When Au1 Pt2 Sr6 [P-31m] is calculated with PET-MAD-S 1.6 (machine-learned potential), the bulk modulus is 27 GPa. We ran DFT-r2SCAN on a (110)-oriented surface of Al5 Co1 Pd4 [P4/mmm] (8.5 Å thick layer) and found that its density of states within about 0.2 eV of the Fermi level is 0.364 states/eV per atom, its spin polarisation near the Fermi level is 3.37 % and its largest spin moment on one atom is 1.351 μB. We ran DFT-r2SCAN on Cu2 Ge1 Hg1 S2 Se2 [C2] and found that its lattice constant a is 12.11 Å, its lattice constant b is 5.641 Å and its lattice constant c is 5.656 Å. We ran HSE12s on a nanosheet of ordered Zr₀.₇₅Ti₀.₂₅Te₂ [R-3m] (3-layer stack) and found that its work function is 5.0 eV. We ran DFT-HSE06 on a (100)-oriented surface of Cu3 Ni1 [I4/mmm] (7.1 Å thick layer) (remark: doubtful: it includes the strain energy of another functional's geometry) and found that its surface energy is 1.6 J/m2. We ran DFT-HSE06 on a (110)-oriented surface of As4 W5 [I4/m] (13.6 Å thick layer) (remark: doubtful: it includes the strain energy of another functional's geometry) and found that its surface energy is 1.2 J/m2. We ran DFT-PBEsol on In-site Zr in Bi1 In1 [P4/nmm] (1 in every 16 substituted) and found that its lattice constant a is 4.962 Å, its lattice constant c is 4.659 Å, its mean distance from the doped site to its 12 nearest neighbours is 3.354 Å and its change in volume per atom is -2.092 %. When the (101) surface of Hf3Ru2Ir [P4/mmm] (9.2 Å film) is calculated with HSEsol (remark: doubtful: it includes the strain energy of another functional's geometry), the surface energy is 2.7 J/m2. We ran DFT-HSE06 on a neutral vacancy on the Si sublattice (site 1 of 5) in ordered Sn₀.₀₆₂₅Si₀.₄₃₇₅Ge₀.₅ [Pmm2] (32 atoms per supercell, pure elements as reference) (remark: doubtful: it includes the strain energy of another functional's geometry) and found that its formation energy is 2.1 eV. We ran DFT-HSE06 on the (10-10) surface of Be2Ru [P63/mmc] (7.5 Å film) and found that its calculated band gap is 0.0 eV. Experiment gives bulk Be2Ru (phase not stated) a band gap of 0 eV (a metal, no gap). When a neutral In vacancy (site 2 of 5) in In5AlN3As3 [Cm] (36-atom cell) is calculated with DFT-HSE06, the density of states within about 0.4 eV of the Fermi level is 0.149 states/eV per atom. When a (010)-oriented surface of Be1 Cd2 Se1 Te2 [Imm2] (8.5 Å thick layer) is calculated with DFT-HSE06, the calculated band gap is 2.0 eV. When ordered In₀.₁₂₅Ga₀.₈₇₅Sb [Fmm2] is calculated with DFT-HSE06, the formation energy is -0.2 eV/atom. When Mo-site Fe in A15 Mo₃Al [Pm-3n] (8.33% Fe-doped) is calculated with DFT-PBEsol, the density of states within about 0.4 eV of the Fermi level is 0.563 states/eV per atom. We ran DFT (LDA) on P substituting for Se in Pb4SSe2Te [Cmmm] (1 in 8) (remark: doubtful: it includes the strain energy of another functional's geometry) and found that its substitution energy is 1.6 eV. We ran BEEF-vdW on a (100)-oriented surface of Cu1 Ga2 Hf2 [P4/mbm] (12.7 Å thick layer) (remark: doubtful: it includes the strain energy of another functional's geometry) and found that its surface energy is 1.8 J/m2. We ran DFT-r2SCAN on Ba4InGa3Bi4 [P3m1] and found that its hole mass (harmonic mean over directions) is 0.348 m_e and its energy of mixing from BaGaBi and BaInBi in the P3m1 structure is 4.443 meV/atom. When a (001)-oriented surface of B19 MoRh (4.8 Å thick layer) is calculated with DFT-PBEsol, the surface energy is 2.6 J/m2. When a neutral vacancy on the Ge sublattice (site 2 of 2) in Ge4 Hf1 O8 Sn1 [P2/m] (42-atom simulation cell) is calculated with DD-RSH-CAM, the calculated gap between filled and empty levels is 1.266 eV and the net spin moment of the cell is 2 μB. When a (10-10)-oriented surface of Al3 Ge2 Mg3 Zn1 [P-62m] (5.8 Å thick layer) is calculated with DFT-r2SCAN (remark: doubtful), the work function is 4.2 eV. We ran DFT-PBEsol on Ge2 Nb9 Pd25 [C2] (pair in the far arrangement) and found that its density of states within about 0.4 eV of the Fermi level is 0.590 states/eV per atom and its interaction energy of the pair (negative for attraction) is 0.892 eV. We ran SOGGA on Fe1 Ni5 [P4/mmm] and found that its density of states within about 0.2 eV of the Fermi level is 1.317 states/eV per atom, its spin polarisation near the Fermi level is -73.16 % and its largest spin moment on one atom is 2.621 μB. We ran r²SCAN+rVV10 on Mg4NiCu2 [R-3m] and found that its density of states within about 0.4 eV of the Fermi level is 0.367 states/eV per atom. When a (110)-oriented surface of Co2 Si1 Zn1 [P4/mmm] (15.2 Å thick layer) is calculated with r²SCAN+rVV10, the surface energy is 2.4 J/m2.